* free-standing ZrO<sub>2</sub> slab (parent phase: non-polar orthorhombic Pbcn, orientation: (100), cation layers: 6), HF adsorbed on both surfaces at 1 per 29 Å² each, indexed to lattice parameters 5.0, 5.6 and 5.2 Å: r²SCAN+rVV10 (remark: not checked against measurements; the Pbcn crystal isn't quite a minimum) magnitude of the in-plane cation–anion polar displacement at the film center 0.171 Å, magnitude of the relative cation–anion displacement along the surface normal in the middle of the slab 0.000 Å